Computed values

| Crystal | System | Method | Remark | Result |
|---|---|---|---|---|
| m-zirconium(IV) oxide | Hᵢ center, total magnetic moment 1 μB for q = 0 and 0 μB for q = -1, metastable configuration at q = 0 | HISS | one charge is never the lowest (negative U) | ΔQ (0/-1) 2.91 amu^½ Å; maximum ionic displacement between the 0 and -1 charge states 0.67 angstrom |
| wurtzite-type ZnO with beryllium substituted on 8.33% of the cation sites | (0001) film, 0% epitaxial strain, one Zn₄₄Be₄O₄₈ SQS supercell, single-domain state | r²SCAN | the same calculation in r2SCAN+rVV10 missed its lab check | piezoelectric strain coefficient d33,f of a clamped thin film, normal to the film plane 5.25 pm/V |